First-principles data

orthorhombic MoS2Te6W3 (Pmm2), neutral sulfur on the tungsten site (S(W)) (site 2 of 3), 48-atom host supercell, chemical potentials taken from the elemental phases by rev-vdW-DF2 (remark: doubtful: it includes the strain energy of another functional's geometry) → energy of formation 3.38 eV